DFT results

GGA-PBEsol gives O<sub>4</sub>SiSn (space group Cmmm, No. 65) (on the lattice of TiSiO4) (remark: without LO-TO splitting) a maximum zone-center phonon frequency (no LO-TO splitting) of 934 cm⁻¹.
GGA-PBEsol gives CHf<sub>4</sub>N<sub>4</sub>Ti (space group R3m, No. 160) an E<sub>f</sub> of -1.78 eV atom⁻¹.
rev-vdW-DF2 predicts that a 2D sheet of GeSc<sub>2</sub>Te<sub>4</sub> (+2.4% biaxial strain in its plane) has an average nearest-neighbour interatomic distance of 2.864 angstrom, a thickness t measured between outermost atomic centres of 10.76 angstrom, a shortest Te nearest-neighbour distance of 2.804 angstrom and a distance from tellurium to the furthest atom in its first coordination sphere of 3.058 angstrom.
GGA-PBEsol predicts that La<sub>2</sub>MgO<sub>6</sub>Ti (space group P4/mmm, No. 123) has an E<sub>f</sub> of -3.29 eV atom⁻¹.
GGA-PBE predicts that a sheet of Zr3TiSe4Te4 has an average nearest-neighbour interatomic distance of 2.706 angstrom, a thickness t measured between outermost atomic centres of 3.428 angstrom, an a of 7.669 angstrom and an average nearest-neighbor distance at the 6-coordinate Zr site of 2.803 angstrom.
PET-OMat-S (machine-learned potential) gives CoCuNb (space group Imma, No. 74) a wavenumber of the lowest-lying optical phonon at the Brillouin zone centre (negative if imaginary) of -32.28 cm⁻¹.
revTPSS gives GeO<sub>8</sub>Si<sub>3</sub> (space group P321, No. 150) a theoretical bandgap energy of 4.10 eV.
SCC-DFTB (tight binding) gives Si (silicon) (space group Ia-3, No. 206) a Voigt–Reuss–Hill shear modulus of 58.21 GPa, a Young's modulus (Voigt–Reuss–Hill average) of 146.4 GPa, a total-energy difference E − E_Cmcm of 73.59 meV atom⁻¹, a Poisson's ratio ν<sub>H</sub> in the Hill approximation of 0.258, a Vickers hardness predicted by an empirical model of 8.789 GPa and a longitudinal wave velocity of the polycrystalline aggregate of 8.411 km/s. When Si (Fd-3m) is measured, the Young's modulus is 165 GPa, the microindentation hardness is 1150 kgf/mm² and the longitudinal speed of sound is 8.99 km/s (single crystal). When Si (cubic, Fd-3m) is measured, the Poisson's ratio is 0.28. When Si (diamond cubic, Fd-3m) is measured, the shear modulus is 63.7 GPa (300 K, square root of c44(c11-c12)/2 from single-crystal constants).